Computed values

Crystal  Symmetry  Method  Result
CsBeP  P4/nmm  r2SCAN+rVV10  average QTAIM atomic volume of Cs 42.6 Å^3; average QTAIM atomic volume of Be 2.5 Å^3; average QTAIM atomic volume of P 32.4 Å^3
Cr-Ru-Ir compound CrRu2Ir5  Fmm2, No. 42  r2SCAN meta-GGA  average QTAIM atomic volume of Cr 8.9 Å^3; average QTAIM atomic volume of Ru 12.9 Å^3; average QTAIM atomic volume of Ir 15.2 Å^3